DFT results

| Compound | Case | Method | Remark | Relative energy of the transition structure (zero: neutral passivated defect alone + gaseous H$_{2}$S) [eV] |
|---|---|---|---|---|
| •Si≡O_3 centre near the Si(001)/SiO$_{2}$ interface (model 2) | 2.6 Å into the amorphous SiO2 from interface 1, total charge 0, reaction: Si-H + H2S → Si-SH + H2 | HSE06 | one path at one site in one model; more than one step, with one saddle converged; not checked against measurements | 2.75 |